Calculated properties

Compound; Symmetry; System; Theory; Remark; Result
MnCs2F2Cl4; I4/mmm, #139; -; DFT-PBEsol; -; "length of lattice vector a 6.839 angstrom; c lattice constant 10.22 angstrom; ρ_calc 3.478 g/cc; average distance from each atom to its closest neighbor 2.389 angstrom"
ZnV2Se4; C2/m; +0.5% biaxial strain in the (001) plane; BEEF-vdW; -; density of states N(E) averaged over approximately EF ± 0.2 eV 0.510 states/eV per atom
TiTa3B4; Pmm2; +2.4% uniaxial strain along [001], other dimensions held; DFT (r2SCAN); -; "average distance from each atom to its closest neighbor 2.128 angstrom; distance from tantalum to the closest atom in its first coordination shell 2.396 angstrom; first-shell Ta bond distance (max.) 2.676 angstrom"
IrTi; P4/mmm, #123; uniaxial [001] strain of -2.4%; WC; doubtful; E_strain 6.354 meV atom⁻¹
BaPbSn2O6; Pmm2; -1.5% biaxial strain in the (010) plane; DFT-PBEsol; -; "E_strain 6.447 meV atom⁻¹; mean biaxial stress (tension positive) -4.803 GPa"
Rh2YB2C; I4/mmm, #139; under 10 GPa; PET-OMat-S (machine-learned potential); -; mean atomic volume 11.8 A^3/atom
Ca2Hf2S3O3; Fmm2; -; GAM; -; me* 0.50 m_0
RbAgSiF6; P312; -; DFT (r2SCAN); -; mean atomic volume 17.1 A^3/atom
ScCsS2; P63/mmc, #194; under 1 GPa; DFT (r2SCAN); -; mean atomic volume 25.4 A^3/atom
CdAg2STe; P3m1, #156; -; DFT (r2SCAN); -; "elastic constant C11 65.87 GPa; elastic constant C12 62.08 GPa; elastic constant C13 42.72 GPa; elastic constant C33 73.56 GPa; elastic constant C44 3.66 GPa"
TlPbBr3; Pnma; -; r2SCAN0; -; calculated band-gap energy 4.17 eV
BiInS2; R-3m, #166; -; WC; -; calculated band-gap energy 0.00 eV
BaSiBi2; Cmcm; -; DFT (r2SCAN); -; E_form -0.23 eV per atom
AlTiO3; Pnma, #62; uniaxial [010] strain of -1.5%; SevenNet-0 (machine-learned potential); -; mean atomic volume 9.2 A^3/atom
CCl2F3I; Cmce, #64; uniaxial [001] strain of -1.2%; r2SCAN+D3(BJ)-ATM; doubtful; me* 3.69 m_0
SnCs2F6; Fm-3m, #225; -; DFT-PBEsol; -; "Voigt–Reuss–Hill shear modulus 5.62 GPa; Young's modulus (Voigt–Reuss–Hill average) 14.87 GPa; elastic constant C11 21.75 GPa; elastic constant C12 10.22 GPa; elastic constant C44 5.52 GPa"
BiSbO4; Cmmm; -; DFT-PBEsol; doubtful: two programs disagree under PBEsol; "589 nm extinction coefficient 0.583; index of refraction at 193 nm 2.541; 193 nm extinction coefficient 1.489"
SrCaPb4O10; P1; -; DFT-PBEsol; doubtful; directional harmonic mean hole mass ⟨1/mh*⟩⁻¹ 1.730 m_0
MoTaS2Se2; -; sheet, +1% uniaxial strain along the shortest lattice vector; DFT (r2SCAN); doubtful; work function φ 5.98 eV
SnInCd2; P21/m, #11; -; DFT (r2SCAN); -; density of states N(E) averaged over approximately EF ± 0.4 eV 0.425 states/eV per atom
PtZr3Hf3Sb2; P-62m, #189; +2% (0001) biaxial strain, out-of-plane dimension fixed; DFT (r2SCAN); -; "density of states N(E) averaged over approximately EF ± 0.2 eV 0.532 states/eV per atom; E_strain 16.58 meV atom⁻¹; mean biaxial stress (tension positive) 5.837 GPa"
BiCaK; P4/nmm, #129; -; WC; -; mean atomic volume 39.9 A^3/atom
C16H12O2S9; P-1, #2; -; r2SCAN+D3(BJ); -; directional harmonic mean hole mass ⟨1/mh*⟩⁻¹ 3.693 m_0
BeMg5SSe5; R3, #146; -; hybrid DFT (HSE06); -; B0 55 GPa
Zr7Y; Immm, #71; -; MACE-MPA-0 (machine-learned potential); without LO-TO splitting; top zone-centre optical mode 130 cm-1
MgZnO2; Cm; -; DFT (r2SCAN); -; mean atomic volume 11.8 A^3/atom
Mn4ZnGaN2; P-6m2; -; DFT (r2SCAN); -; E_form -0.31 eV per atom
Ce2O2S; P-3m1, #164; biaxially strained by +1% in the (0001) plane; SevenNet-l3i5 (machine-learned potential); -; "E_strain 1.809 meV atom⁻¹; mean biaxial stress (tension positive) 1.543 GPa"
Mn3Sn2Se2; R-3m; on the lattice of Mn3Sn2S2; SCAN; doubtful: a control may not isolate what it is meant to, or may not be quite as described; "density of states N(E) averaged over approximately EF ± 0.2 eV 0.565 states/eV per atom; spin polarisation near the Fermi level 17.62 %; largest single-site spin moment (m_max) 2.283 Bohr magnetons"
MoLaN3; P21/m, #11; +2% (001) biaxial strain, out-of-plane dimension fixed; DFT (r2SCAN); doubtful; directional harmonic mean hole mass ⟨1/mh*⟩⁻¹ 1.529 m_0
YLiO2; P4/nmm, #129; -; PET-OMat-S (machine-learned potential); -; "Voigt–Reuss–Hill shear modulus 30.19 GPa; Young's modulus (Voigt–Reuss–Hill average) 83.00 GPa; elastic constant C11 223.9 GPa; elastic constant C12 45.37 GPa; elastic constant C13 58.92 GPa; elastic constant C33 219.2 GPa"
TiZr4LiGe4; P4/m, #83; -; DFT-PBEsol; -; mean atomic volume 18.0 A^3/atom